With r²SCAN, we obtain for IrRu$_{3}$O$_{8}$ (space group No. 71) a mean separation ⟨d⟩ between iridium and its 6 closest neighbors of 1.976 Å.